First-principles data

Q: What does r²SCAN give for an O atom (bonded to 1 In, 1 Ga and 2 Zn at 1.84 to 2.57 Å) in low-density a-InGaZnO4 model with ρ = 5.24 g·cm⁻³ (melt-quench model no. 1, without defects) (remark: such values missed their lab check; a learned potential made the glass)?
A: The ¹⁷O QCC (C_Q) is 2.39 MHz and the electric field gradient asymmetry parameter is 0.34.